TASK predicts that an N vacancy near the SiO$_{2}$/GaN interface, polar faces of GaN (d = 5.9 Å from interface 2 into GaN, (000$\bar{1}$) N-face of GaN abutting SiO$_{2}$, NN: 4 Ga) (remark: one site in one model; the same calculation in HSE06 missed its lab check) has an E$_{t}$ − E$_{v}$ (+1/0), GaN of 2.48 eV and an E$_{t}$ − E$_{v}$ (0/-1), GaN of 2.54 eV.